Simulation summary

1. calcium zinc nitride CaZn2N2 (space group P-3m1): r2SCAN formation energy -0.55 eV per atom
2. neodymium beryllium titanium oxide Nd2BeTiO6 (space group R-3), (10-14) surface: r2SCAN surface energy 1.11 J/m²